{"compound": "Rb2PdF3Cl", "space_group": "No. 38", "method": "TASK", "calculated VBM–CBM gap [eV]": 2.30}
{"compound": "Mg2HgCdSe4", "space_group": "No. 157", "method": "MS0", "calculated VBM–CBM gap [eV]": 1.05}
{"compound": "mu-Nb7Ni6", "system": "at 5 GPa", "method": "r2SCAN", "relative change in volume ΔV/V_0 [%]": -2.236}
{"compound": "tetragonal TiRh", "method": "r2SCAN+SOC", "D(E) averaged from about 0.2 eV below to about 0.2 eV above E_F [states/eV per atom]": 1.185}